Computed values

Within r²SCAN+rVV10, the Cl5Ga3O (102) surface (P-1, #2) is found to have a surface energy of 0.10 J/m2. PtAg4H (R-3m) was studied in r²SCAN+D4, where its volume equals 15.0 Å³/atom. the Ag3Ge3P6SiSn (130) surface (Cm, #8) was studied in r²SCAN+rVV10 (remark: may be polar), where its surface energy equals 1.03 J/m2. CuAu-ordered GaAs0.5P0.5 was studied in the Bethe-Salpeter equation for an X-ray absorption spectrum (on r²SCAN's bands), where its cross-section at the first peak of the P K edge by the Bethe-Salpeter equation equals 0.33 Mb. As2CdZn2 (I41/acd, #142) was studied in DFT-HSE06, where its theoretical band gap equals 0.70 eV. calcite-type aluminium orthoborate was studied in r²SCAN with the gap of HSE06, with independent particles, where its highest principal long-wave refractive index equals 1.73 and its energy of the single oscillator that stands for its dispersion equals 14.8 eV. the O12Pb2Si3Te2 (110) surface (P213, #198) was studied in DFT-r2SCAN, where its surface energy equals 0.77 J/m2. Within DFT-r2SCAN, COs2Ta4 (Fd-3m, #227) is found to have a theoretical band gap of 0.00 eV. CsK8Br (I4/mmm) was studied in optB86b-vdW, where its volume equals 66.1 Å³/atom. Within DFT-r2SCAN, Zn4Si (R-3m) is found to have a spin polarisation of the current, negative for the minority spin of 0.00 %, a lowest plasma frequency of any direction of 8.98 eV, a highest plasma frequency of any direction of 10.15 eV, a resistivity times mean free path of 8.0 10⁻¹⁶ Ω m², a resistivity times mean free path, along the best axis of 7.6 10⁻¹⁶ Ω m² and a resistivity times mean free path, along the worst axis of 8.2 10⁻¹⁶ Ω m². Within DFT-PBEsol, As6CaMg2Si4 (P312, #149) is found to have an energy of formation of -0.30 eV/atom. CoH6Mg2 (P63mc, #186) was studied in r²SCAN, from the optical spectrum, where its plasma energy of the free electrons equals 3.16 eV. RuS4Sn3 (P63mc, #186) was studied in DFT-r2SCAN, where its density equals 4.77 g/cm³ and its cohesive energy equals 3.98 eV/atom. Bi3K8O24Ta5 (R-3m, #166) was studied in DFT-HSE06, where its theoretical least direct gap equals 2.85 eV, its density equals 6.05 g/cm³ and its energy above competing phases equals 30 meV/atom. IrSb2Ta9 (P-3, #147) was studied in r²SCAN+rVV10, where its density equals 16.09 g/cm³, its energy above competing phases equals 70 meV/atom, its cohesive energy equals 7.59 eV/atom and its states at Fermi level equals 0.66 per eV per atom. Within DFT-r2SCAN, wurtzite-derived N3PZn2 is found to have a bulk modulus of 195 GPa. Within Boltzmann equation in r²SCAN, OsS2Si2 (P21/c, #14) (temperature: 300) is found to have a mean lattice thermal conductivity in r2SCAN at 300 K of 26.2 W/(m K), a lattice thermal conductivity in its worst direction at 300 K by the Boltzmann equation in r2SCAN of 22.34 W/(m K), a ratio of the best direction's lattice thermal conductivity to the worst's at 300 K by the Boltzmann equation in r2SCAN of 1.30, a mean width of the phonons, as a share of their frequency, at 300 K by the Boltzmann equation in r2SCAN of 0.41 % and a share of the lattice thermal conductivity that is tunnelling between modes at 300 K by the Boltzmann equation in r2SCAN of 0.34 %. Within Boltzmann equation in r²SCAN, BeCuLiS4Si (I-4, #82) (temperature: 300) is found to have a mean lattice thermal conductivity at 300 K by the Boltzmann equation in r2SCAN of 7.48 W/(m K), a lattice thermal conductivity in r2SCAN at 300 K in the worst direction of 7.30 W/(m K), a ratio of the best direction's lattice thermal conductivity to the worst's at 300 K by the Boltzmann equation in r2SCAN of 1.07, a mean width of the phonons, as a share of their frequency, at 300 K by the Boltzmann equation in r2SCAN of 1.73 % and a share of the lattice thermal conductivity that is tunnelling between modes at 300 K by the Boltzmann equation in r2SCAN of 2.30 %. Within DFT-r2SCAN, orthorhombic Sr2Ge (Pnma) is found to have an energy of formation of -0.65 eV/atom. A (132)-oriented surface of lutetium digermanate (Lu2Ge2O7) (C2/m, #12) was studied in DFT-r2SCAN, where its surface energy equals 1.24 J/m2. Ta2V4O9 (Pbcn) was studied in r²SCAN+U, where its volume equals 11.2 Å³/atom. Within DFT-HSE06, Sr4Ga8Ge15 (R3) is found to have a theoretical least direct gap of 0.83 eV. Within r²SCAN+D4, ordered Ga0.75Al0.25Te0.25Se0.75 (P3m1, #156) is found to have a shear modulus of 18 GPa and a Young's modulus of 44 GPa. CuVF5 (C2/c) (temperature: 300) was studied in Boltzmann equation in r²SCAN, where its mean width of the phonons, as a share of their frequency, in r2SCAN at 300 K equals 4.3 % and its share of the lattice thermal conductivity that is tunnelling between modes at 300 K by the Boltzmann equation in r2SCAN equals 19.16 %. TiO2 (C2/m) was studied in DFT-PBEsol, where its net moment equals 0.00 μB/atom. Within DFT-HSE06, In2Lu4O9 (C2/c, #15) is found to have a theoretical band gap of 3.71 eV. Within DFT-HSE06, β-lead(IV) oxide is found to have a net moment of 0.00 μB/atom. Within DFT-r2SCAN, the FInNb4O5 (001) surface (P4/mmm, #123) is found to have a surface energy of 0.41 J/m2. Within DFT-r2SCAN, Os2Pa (C2221, #20) is found to have a spin polarisation of the current, negative for the minority spin of 0.00 %, a lowest plasma frequency of any direction of 1.53 eV, a highest plasma frequency of any direction of 1.88 eV, a resistivity times mean free path of 24.0 10⁻¹⁶ Ω m², a resistivity times mean free path, along the best axis of 19.6 10⁻¹⁶ Ω m² and a resistivity times mean free path, along the worst axis of 29.3 10⁻¹⁶ Ω m². Within DFT-r2SCAN, the half-Heusler AlLiSi (100) surface is found to have a surface energy of 0.71 J/m2. MgPb4Se5 (C2/m, #12) (temperature: 600, bands: hse06) was studied in Boltzmann transport with scattering in proportion to the density of states (r²SCAN's bands fitted to HSE06's, with spin-orbit coupling), where its Seebeck coefficient without doping at 600 K, with scattering in proportion to the density of states equals 129 μV/K. Within DFT-r2SCAN, AlCaO6SbZn (P42/n, #86) is found to have an energy of formation of -2.41 eV/atom.